DFT results

| Formula | Symmetry | Method | Absorption cross section per particle volume (C<sub>abs</sub>/V) for a small sphere immersed in water, 400 to 700 nm [μm²/μm³] | Absorption cross section per particle volume (C<sub>abs</sub>/V) for a small sphere immersed in water, 700 to 1350 nm [μm²/μm³] |
|---|---|---|---|---|
| ScZr | Pmmn | r2SCAN | 14 | 5.3 |
| Li<sub>2</sub>BaZn<sub>2</sub>Si<sub>2</sub> | R-3m, No. 166 | r2SCAN | 10 | 6.8 |
| YCu11Zn | C2/m | r2SCAN | 20 | 2.5 |
| Mg<sub>7</sub>Pd<sub>2</sub>Zn<sub>2</sub> | C2/m, No. 12 | r2SCAN | 14 | 3.1 |
| Y<sub>3</sub>PtCu<sub>3</sub> | Imm2, No. 44 | r2SCAN | 24 | 4.8 |
| Mg<sub>2</sub>RhPt | P4/mmm, No. 123 | r2SCAN | 23 | 4.2 |
| Ba<sub>6</sub>In<sub>2</sub>N | Fm-3m, No. 225 | r2SCAN | 24 | 9.7 |
| Cr<sub>2</sub>NiRh<sub>5</sub> | I4/mmm, No. 139 | r2SCAN | 8.6 | 3.1 |